First-principles data

Task: estimate the PET-OMAD-S (machine-learned potential) result for InPO4 in I41/amd.
Answer: polycrystalline shear modulus in the Voigt-Reuss-Hill approximation 62.34 GPa, Young's modulus (Voigt–Reuss–Hill average) 164.1 GPa, second-order elastic constant C11 236.1 GPa, second-order elastic constant C12 41.34 GPa, second-order elastic constant C13 125.6 GPa and second-order elastic constant C33 384.4 GPa

Task: estimate the r2SCAN+D3(BJ) result for MgVI₄ in P2/m, no. 10.
Answer: theoretical energy band gap 2.04 eV